When the (3-1-21) surface of (CO2)(TeF6) [R-3] is calculated with r2SCAN+rVV10, the surface energy is 0.10 J/m2.
When the (001) face of Al1 Ba16 Gd1 O40 Sc14 [Pm] is calculated with r2SCAN, the surface energy is 0.96 J/m2.
We ran r2SCAN on the (0001) face of Ir1 La2 [R-3m] and found that its surface energy is 0.29 J/m2.
When the (211) face of Al1 Au5 Ca1 [I-4m2] is calculated with r2SCAN, the surface energy is 0.90 J/m2.
When the (10-11) face of B6 Li1 Ta2 [P6/mmm] is calculated with r2SCAN, the surface energy is 2.62 J/m2.
We ran r2SCAN+rVV10 on the (011) surface of Cs2NaTaSe4 [Fddd] and found that its surface energy is 0.17 J/m2.
When the (11-21) face of Al1 As3 Ga3 Sb1 [P3m1] is calculated with r2SCAN+rVV10, the surface energy is 0.76 J/m2.
When the (100) face of F32 Ge7 Hf3 Si1 Tc1 [Pm] is calculated with r2SCAN+rVV10 (remark: may be polar), the surface energy is 0.32 J/m2.
When the (101) face of Ag2 Ga3 Mg2 Na1 S8 [P2] is calculated with r2SCAN, the surface energy is 0.50 J/m2.
We ran r2SCAN on the (10-10) surface of Ge3Te2O12 [P-6] and found that its surface energy is 0.76 J/m2.
We ran r2SCAN on the (100) surface of Ba10CuB5N12 [P42/m] (remark: perhaps lowered by a distortion) and found that its surface energy is 0.80 J/m2.
When the (130) face of Nb4 O5 [I4/m] is calculated with r2SCAN, the surface energy is 0.84 J/m2.
When the (11-20) face of C23 Si25 [P3m1] is calculated with r2SCAN, the surface energy is 2.38 J/m2.
When the (110) face of Be1 S4 Zn3 [Pmn2_1] is calculated with r2SCAN+rVV10, the surface energy is 0.67 J/m2.
We ran r2SCAN on the (10-11) face of Ag1 Ba3 O6 Sb1 [R-3c] (remark: may be polar) and found that its surface energy is 0.97 J/m2.
When the (01-15) face of C1 N4 Si1 Zr4 [R3m] is calculated with r2SCAN, the surface energy is 2.12 J/m2.
We ran r2SCAN on the (100) face of Ca3 O1 Sb1 [Pm-3m] and found that its surface energy is 0.25 J/m2.
We ran r2SCAN+rVV10 on the (110) face of N4 Si1 Sn1 Zn2 [Pna2_1] and found that its surface energy is 1.77 J/m2.
When the (001) face of Co2 Na1 O4 [P2_1/m] is calculated with r2SCAN+U+rVV10, the surface energy is 0.80 J/m2.
When the (001) face of As1 K1 [P2_12_12_1] is calculated with r2SCAN, the surface energy is 0.23 J/m2.
When the (001) surface of CuPO3 [I-4] is calculated with r2SCAN, the surface energy is 0.39 J/m2.
When the (11-21) face of Os1 Re3 Sc2 [P6_3/mmc] is calculated with r2SCAN, the surface energy is 2.87 J/m2.
We ran r2SCAN on the (101) surface of Zn2PtO4 [Imma] (remark: may be polar) and found that its surface energy is 1.46 J/m2.
We ran r2SCAN on the (0001) surface of Pt2Zr5N4 [P-3m1] and found that its surface energy is 1.18 J/m2.